* substitutional Mo at the Si site 5.1 Å below the Si/Ti-terminated Ti5Si3(0001) surface: BEEF-vdW on rescaled rev-vdW-DF2 geometries (remark: the same calculation in rev-vdW-DF2 missed its lab check on pure metals) substitution energy (Mo taken from solid Mo, Si returned to solid Si) 2.93 eV
* substitutional Be on the Ta site in amorphous Ru37Ta37N26, site-averaged: PBEsol on r2SCAN geometries (remark: not checked against measurements; a learned potential made the glass; only 2 sites gave a value) substitution energy (against bulk Be and bulk Ta) 1.69 eV
* iridium replacing one host atom in the outermost plane of the ruthenium (10-11) surface: r2SCAN+rVV10 on rescaled rev-vdW-DF2 geometries (remark: the same calculation in rev-vdW-DF2 missed its lab check on pure metals) substitution energy (Ir taken from solid Ir, Ru returned to solid Ru) -0.43 eV, segregation energy (from the like site 4.4 Å deep, negative if this site is favored) -0.19 eV
* As_Ti defect at a depth of 4.5 Å in Si-terminated C49-TiSi2(021), a < c < b axis convention, As leaves the site on relaxation: RPBE on rescaled rev-vdW-DF2 geometries (remark: the same calculation in rev-vdW-DF2 missed its lab check on pure metals; the real surface would probably be partly covered by its own adatoms; metastable, as a structure with a displaced host atom lies lower) substitution energy (As taken from gaseous AsH3 minus 3/2 H2, Ti returned to solid Ti) 3.95 eV